First-principles data

According to r2SCAN, Fe11CoB24 [Cmc21] has a magnetic moment of 0.0 μB/atom.

According to r2SCAN, K2Ba2GaGe2 [Cmcm] has a magnetic moment of 0.0 μB/atom.

At the r2SCAN level, V2CuSn [C2/m] shows a magnetic moment of 0.0 μB/atom.

At the HSE06 level, AgZn2InSe4 [Pmn21] shows a calculated band gap of 1.6 eV.

According to r2SCAN, FeHgSn2 [P1] has a formation energy of 0.0 eV/atom.

According to r2SCAN+rVV10, InTe2 [P1] has a magnetic moment of 0.0 μB/atom.

At the PBEsol+DMFT at 600 K with J = 0.2 eV and a fixed double counting level, ZnVN2 [I-42d] (j: 0.2, double counting: fixed, bands: pbesol, kelvin: 600) shows a magnetic ions' share of the states at the poorer edge of the gap by DMFT, taken as 0 if there is no gap or a wide band sets it of 0.00 %.

According to G0W0@HSE06 with spin-orbit coupling, AgSbSe [P21/c] has a margin of the class by G0W0 of 1.04 eV.

At the r2SCAN+rVV10 level, HgSn2SbAs [Imma] shows a density of 6.57 g/cm³, an energy above competing phases of 87 meV/atom, a cohesive energy of 2.66 eV/atom and a states at Fermi level of 0.17 per eV per atom.

At the r2SCAN level, Ba3RuP3 [P1] shows a density of 5.10 g/cm³, an energy above competing phases of 75 meV/atom, a cohesive energy of 4.35 eV/atom and a states at Fermi level of 0.11 per eV per atom.

At the r2SCAN level, Ga5Al15O26 [R-3m] shows a density of 3.88 g/cm³, an energy above competing phases of 104 meV/atom and a cohesive energy of 5.94 eV/atom.

According to HSE06, cubic CaZrF6 has a calculated band gap of 9.3 eV.